DFT (r2SCAN) gives Ru2VIn [P4/mmm, no. 123] a CIELAB lightness L* of 81, a CIELAB a* of 2, a CIELAB yellow-blue coordinate b* of -2 and a CIELAB chroma of 3.
DFT (r2SCAN) predicts that La2Pd2GeBi [P-6m2, no. 187] has a CIELAB lightness L* of 66, a CIELAB a* of 6, a CIELAB yellow-blue coordinate b* of -3 and a CIELAB chroma of 7.
DFT (r2SCAN) gives ordered Hf0.375Zr0.5Ti0.125N [R-3m, no. 166] a CIELAB lightness L* of 95, a CIELAB a* of -3, a CIELAB yellow-blue coordinate b* of 11 and a CIELAB chroma of 11.
DFT (r2SCAN) predicts that ordered SrPd2Ge1.5Si0.5 [P-4m2, no. 115] has a CIELAB lightness L* of 85, a CIELAB a* of -1, a CIELAB yellow-blue coordinate b* of 15 and a CIELAB chroma of 15.
DFT (r2SCAN) gives Sc2AuAlC [P4/mmm, no. 123] a CIELAB lightness L* of 74, a CIELAB a* of 2, a CIELAB yellow-blue coordinate b* of 3 and a CIELAB chroma of 4.
DFT (r2SCAN) predicts that Ti3Ni2In3 [P-62m] has a CIELAB lightness L* of 78, a CIELAB a* of -1, a CIELAB yellow-blue coordinate b* of 5 and a CIELAB chroma of 5.
DFT (r2SCAN) gives ScZrAl2 [Pmmm, no. 47] a CIELAB lightness L* of 77, a CIELAB a* of 0.00, a CIELAB yellow-blue coordinate b* of 3 and a CIELAB chroma of 3.
DFT (r2SCAN) predicts that Mg8Ga2Ge [C2/m] has a CIELAB lightness L* of 87, a CIELAB a* of 0.00, a CIELAB yellow-blue coordinate b* of -2 and a CIELAB chroma of 2.
DFT (r2SCAN) gives LaNb4O6 [P4/mmm, no. 123] a CIELAB lightness L* of 72, a CIELAB a* of 1, a CIELAB yellow-blue coordinate b* of 11 and a CIELAB chroma of 11.
DFT (r2SCAN) predicts that CoRh4Ga5 [P4/mmm, no. 123] has a CIELAB lightness L* of 73, a CIELAB a* of 2, a CIELAB yellow-blue coordinate b* of 0.00 and a CIELAB chroma of 2.
DFT (r2SCAN) gives Y2ScIn2 [Immm, no. 71] a CIELAB lightness L* of 72, a CIELAB a* of 5, a CIELAB yellow-blue coordinate b* of 8 and a CIELAB chroma of 10.
r2SCAN+rVV10 predicts that Ba5GaBr5 [C2/m, no. 12] has a CIELAB lightness L* of 48, a CIELAB a* of 2, a CIELAB yellow-blue coordinate b* of 8 and a CIELAB chroma of 8.
DFT (r2SCAN) gives TaIrSi [Pnma] a CIELAB lightness L* of 77, a CIELAB a* of 2, a CIELAB yellow-blue coordinate b* of 2 and a CIELAB chroma of 2.
r2SCAN+rVV10 predicts that Sn2SbSe [P4/mmm, no. 123] has a CIELAB lightness L* of 87, a CIELAB a* of 2, a CIELAB yellow-blue coordinate b* of -2 and a CIELAB chroma of 3.
DFT (r2SCAN) gives B2 IrAl [Pm-3m, no. 221] a CIELAB lightness L* of 72, a CIELAB a* of 3, a CIELAB yellow-blue coordinate b* of 4 and a CIELAB chroma of 5.
DFT (r2SCAN) gives HfZn2Si [P4/mmm, no. 123] a CIELAB lightness L* of 78, a CIELAB a* of 1, a CIELAB yellow-blue coordinate b* of -4 and a CIELAB chroma of 4.